Crystal, Space group, System, Theory, Remark, Result
α-AlF3, R-3c, interstitial O, DD-RSH-CAM, the guest may have taken a host atom's site, "nearest-neighbour O–Al distance, charge state -2 1.66 angstrom"
zinc-blende AlAs, F-43m, interstitial O, DFT-HSE06, -, "nearest-neighbour O–Al distance, charge state 0 1.70 angstrom; nearest-neighbour O–Al distance, charge state -2 1.97 angstrom"